hydroxylated monoclinic ZrO2(001), with 7.5 bridging OH per nm², C atom (in C7H12HfNO; bonded to 3 H and N; one of 2 alike) of the adsorbed product of the step O-Hf(C5H5)(NMe2)2* + H2O → O-Hf(C5H5)(NMe2)(OH)* + HNMe2 (earlier: HfCp(NMe2)3 binds at O-H and loses NMe2 as HNMe2), coverage 0.93 per nm² by PBEsol ΔSCF on r2SCAN+rVV10 geometries (remark: its lab check passed, but had no case like this; the product may have lower forms) → C 1s core ionization energy (relative to the vacuum level of the surface with no adsorbate, calibrated using one experimental peak) 290.23 eV
(101) surface of α-cristobalite SiO₂ bearing 2.4 trimethylsiloxy and 2.4 OH groups per square nanometer, C atom (in a molecule with no bond to the surface; bonded to 3 H and O) of intact adsorbed Hf(MeCp)2Me(OMe), coverage 0.61 × 10¹⁴ cm⁻² by PBEsol ΔSCF on r2SCAN+rVV10 geometries (remark: its lab check passed, but had no case like this; one of several forms of this termination) → C 1s core ionization energy (relative to the vacuum level of the surface with no adsorbate, calibrated using one experimental peak) 290.31 eV
amorphous Al2O3 with 7.2 F per nm², C atom (bonded to H, 2 C and Mg; C-C 1.42 Å, C-Mg 2.36 Å; one of 5 alike) of intact adsorbed MgCp2, coverage 0.90 per nm² by r2SCAN ΔSCF on r2SCAN+rVV10 geometries (remark: its lab check passed, but had no case like this; one small patch, and a learned potential made the glass; the surface is metastable, as it has a lower form; partly dissociated, with a bond stretched by over 18%; a bond of the surface opens) → C 1s core ionization energy (relative to the vacuum level of the surface with no adsorbate, calibrated using one experimental peak) 290.21 eV
bare Rh(111), C atom (in C8H13Pt; bonded to 3 H and C) of the adsorbed product of the step Pt(MeCp)Me3 → Pt(MeCp)Me2* + Me*, coverage 1.01 per nm² by PBEsol ΔSCF on r2SCAN+rVV10 geometries (remark: its lab check passed, but had no case like this; the product may have lower forms) → C 1s core-level binding energy (CLBE, Fermi-level reference, aligned to one measured peak) 284.36 eV
bare (111)-oriented iridium surface, C atom (bonded to H and 2 C, and to Ir of the surface; C-C 1.44 to 1.48 Å, C-surface Ir 2.23 Å) of intact adsorbed RuCp2, coverage 0.98 × 10¹⁴ cm⁻² by RPBE ΔSCF on r2SCAN+rVV10 geometries (remark: its lab check passed, but had no case like this; partly dissociated, with a bond stretched by over 18%; at best metastable, as a reacted form is lower) → C 1s core-level binding energy (CLBE, Fermi-level reference, aligned to one measured peak) 284.22 eV
hydroxyl-covered wurtzite-type ZnO(0001) bearing 5.6 bridge-bonded OH groups per square nanometer, C atom (in C2H6InO; bonded to 2 H, C and In) of the adsorbed product of the step O-InEt2* + H2O → O-InEt(OH)* + C2H6 (earlier: InEt3 binds at O-H and loses Et as C2H6), coverage 0.92 × 10¹⁴ cm⁻² by HSE06 ΔSCF on r2SCAN+rVV10 geometries (remark: its lab check passed, but had no case like this; the slab has an unscreened polarization field; the slab's own field lowers the top's lines by roughly 0.2 eV against the substrate's; the product may have lower forms) → C 1s core ionization energy (relative to the vacuum level of the surface with no adsorbate, calibrated using one experimental peak) 287.83 eV
TiN(111) with NH adsorbed at 100% of the lattice positions that the next N atoms would occupy, C atom (in C6H18N3Zr; bonded to 3 H and N; one of 6 alike) of the adsorbed product of the step N-H* + Zr(NMe2)4 → N-Zr(NMe2)3* + HNMe2, coverage 1.08 × 10¹⁴ cm⁻² by r2SCAN ΔSCF on r2SCAN+rVV10 geometries (remark: its lab check passed, but had no case like this; an idealized termination; the product may have lower forms; the hole is probably overscreened in this small cell) → C 1s core-level binding energy (CLBE, Fermi-level reference, aligned to one measured peak) 286.15 eV
bare Ge(100) p(2×2) surface with tilted dimers, C atom (in C2H6In; bonded to 3 H and In; one of 2 alike) of the adsorbed product of the step InMe3 → InMe2* + Me*, coverage 0.78 × 10¹⁴ cm⁻² by r2SCAN ΔSCF on r2SCAN+rVV10 geometries (remark: its lab check passed, but had no case like this; the product may have lower forms) → C 1s core ionization energy (relative to the vacuum level of the surface with no adsorbate, calibrated using one experimental peak) 287.90 eV
Mo(110) with one threefold-site O atom per two top-layer Mo atoms (2×1 periodicity), C atom (in C9H21O3Ti; bonded to H, O and 2 C; one of 3 alike) of reacted Ti(OiPr)4 (split into C9H21O3Ti (on Mo and O) and C3H7O (on Mo)), coverage 0.55 × 10¹⁴ cm⁻² by PBEsol ΔSCF on r2SCAN+rVV10 geometries (remark: its lab check passed, but had no case like this; other products may be lower) → C 1s core-level binding energy (CLBE, Fermi-level reference, aligned to one measured peak) 286.05 eV
H/Ru(0001) (1 ML, fcc hollow), C atom (in a molecule with no bond to the surface; bonded to 3 H and C; one of 3 alike) of intact adsorbed GaEt3, coverage 0.99 × 10¹⁴ cm⁻² by PBEsol ΔSCF on r2SCAN+rVV10 geometries (remark: its lab check passed, but had no case like this) → C 1s core-level binding energy (CLBE, Fermi-level reference, aligned to one measured peak) 283.87 eV
fluorinated (001) surface of monoclinic HfO₂ with a bridging F coverage of 7.6 nm⁻², C atom (bonded to O and 2 C, and to O of the surface) of intact adsorbed hexafluoroacetylacetone (enol), coverage 0.95 × 10¹⁴ cm⁻² by HSE06 ΔSCF on r2SCAN+rVV10 geometries (remark: its lab check passed, but had no case like this; one of several forms of this termination; the surface is metastable, as it has a lower form; at best metastable, as a reacted form is lower) → C 1s core ionization energy (relative to the vacuum level of the surface with no adsorbate, calibrated using one experimental peak) 294.95 eV
bare (110)-oriented tungsten surface, C atom (bonded to H and 2 C, and to W of the surface; one of 2 alike) of intact adsorbed Pt(MeCp)Me3, coverage 0.88 × 10¹⁴ cm⁻² by r2SCAN ΔSCF on r2SCAN+rVV10 geometries (remark: its lab check passed, but had no case like this; partly dissociated, with a bond stretched by over 18%; at best metastable, as a reacted form is lower) → C 1s core-level binding energy (CLBE, Fermi-level reference, aligned to one measured peak) 283.64 eV
hydroxyl-terminated hexagonal La₂O₃(0001) with a surface OH density of 10.0 nm⁻², C atom (bonded to 3 H and C; one of 2 alike) of intact adsorbed iPrOH, coverage 0.83 × 10¹⁴ cm⁻² by r2SCAN ΔSCF on r2SCAN+rVV10 geometries (remark: its lab check passed, but had no case like this; one of several forms of this termination; the surface is metastable, as it has a lower form; a little less sure, as it converged slowly) → C 1s core ionization energy (relative to the vacuum level of the surface with no adsorbate, calibrated using one experimental peak) 289.15 eV
clean (101̄0) surface of GaN, C atom (in C6H16NSi; bonded to 3 H and C; C-C 1.54 Å; one of 3 alike) of reacted SiH3(NiPr2) (split into C6H16NSi (on Ga and N) and H (on Ga)), coverage 1.01 × 10¹⁴ cm⁻² by HSE06 ΔSCF on r2SCAN+rVV10 geometries (remark: its lab check passed, but had no case like this; other products may be lower) → C 1s core ionization energy (relative to the vacuum level of the surface with no adsorbate, calibrated using one experimental peak) 290.48 eV
β-Si₃N₄ (0001) surface without adsorbates, C atom (bonded to 3 H and Al) of intact adsorbed AlMe2(OiPr), coverage 0.67 × 10¹⁴ cm⁻² by PBEsol ΔSCF on r2SCAN+rVV10 geometries (remark: its lab check passed, but had no case like this; the surface is metastable, as it has a lower form; at best metastable, as a reacted form is lower) → C 1s core ionization energy (relative to the vacuum level of the surface with no adsorbate, calibrated using one experimental peak) 290.34 eV
bare cubic TaN(100), distorted, C atom (bonded to 3 H and C; one of 6 alike) of intact adsorbed SiH2(NHtBu)2, coverage 0.65 per nm² by PBEsol ΔSCF on r2SCAN+rVV10 geometries (remark: its lab check passed, but had no case like this; the thin slab distorts; the surface is metastable, as it has a lower form; the slab is probably too thin, so it may be 0.4 eV off; the hole is probably overscreened in this small cell) → C 1s core-level binding energy (CLBE, Fermi-level reference, aligned to one measured peak) 286.09 eV
clean rutile TiO₂(110), C atom (in C2H6N; bonded to 3 H and N; one of 2 alike) of reacted Hf(NMe2)4 (split into C6H18HfN3 (on O and Ti) and C2H6N (on Ti)), coverage 0.87 × 10¹⁴ cm⁻² by HSE06 ΔSCF on r2SCAN+rVV10 geometries (remark: its lab check passed, but had no case like this; other products may be lower) → C 1s core ionization energy (relative to the vacuum level of the surface with no adsorbate, calibrated using one experimental peak) 291.24 eV
bare (111)-oriented copper surface, C atom (bonded to 3 H and C) of intact adsorbed AlH3(NEtMe2), coverage 1.14 × 10¹⁴ cm⁻² by PBEsol ΔSCF on r2SCAN+rVV10 geometries (remark: its lab check passed, but had no case like this; at best metastable, as a reacted form is lower; the hole is probably overscreened in this small cell; a charge-transfer final state, so the main line may lie higher) → C 1s core-level binding energy (CLBE, Fermi-level reference, aligned to one measured peak) 285.91 eV
a-Ta₂O₅ with OH coverage of 4.7 nm⁻², C atom (in C8H19N2Ta; bonded to 2 H, N and C; C-N 1.47 Å, C-C 1.52 Å) of the adsorbed product of the step O-H* + O-Ta(NtBu)(NEt2)2* → (O)2Ta(NtBu)(NEt2)* + HNEt2 (earlier: Ta(NtBu)(NEt2)3 binds at O-H and loses NEt2 as HNEt2), coverage 0.79 × 10¹⁴ cm⁻² by HSE06 ΔSCF on r2SCAN+rVV10 geometries (remark: its lab check passed, but had no case like this; one small patch, and a learned potential made the glass; the surface is metastable, as it has a lower form; the product may have lower forms) → C 1s core ionization energy (relative to the vacuum level of the surface with no adsorbate, calibrated using one experimental peak) 290.10 eV
bare Pt(111), C atom (bonded to 3 F and C; C-F 1.34 Å, C-C 1.53 Å) of intact adsorbed hexafluoroacetylacetone (enol), coverage 0.94 per nm² by PBEsol ΔSCF on r2SCAN+rVV10 geometries (remark: its lab check passed, but had no case like this) → C 1s core-level binding energy (CLBE, Fermi-level reference, aligned to one measured peak) 291.15 eV
clean (110) surface of InP, C atom (bonded to 3 H and N; one of 6 alike) of intact adsorbed HfCp(NMe2)3, coverage 0.68 × 10¹⁴ cm⁻² by r2SCAN ΔSCF on r2SCAN+rVV10 geometries (remark: its lab check passed, but had no case like this) → C 1s core ionization energy (relative to the vacuum level of the surface with no adsorbate, calibrated using one experimental peak) 291.15 eV
silicon (100) surface in the 2×1 reconstruction with one hydrogen atom bonded to each dimer atom, C atom (in C5H7NiO2; bonded to H and 2 C) of the adsorbed product of the step Si-H* + Ni(acac)2 → Si-Ni(acac)* + Hacac, coverage 0.85 × 10¹⁴ cm⁻² by HSE06 ΔSCF on r2SCAN+rVV10 geometries (remark: its lab check passed, but had no case like this; the product may have lower forms) → C 1s core ionization energy (relative to the vacuum level of the surface with no adsorbate, calibrated using one experimental peak) 288.46 eV
bare (0001)-oriented cobalt surface, C atom (bonded to H and 2 C, and to Co of the surface; C-C 1.43 to 1.44 Å, C-surface Co 2.36 Å; one of 2 alike) of intact adsorbed PhSH, coverage 1.19 × 10¹⁴ cm⁻² by PBEsol ΔSCF on r2SCAN+rVV10 geometries (remark: its lab check passed, but had no case like this; at best metastable, as a reacted form is lower) → C 1s core-level binding energy (CLBE, Fermi-level reference, aligned to one measured peak) 284.88 eV